[GGA-PBE] rhombohedral Ti3NbCN3 (space group R3m, no. 160), neutral N_C, relative to the pure elements, supercell of 32 atoms: ΔEf = -1.25 eV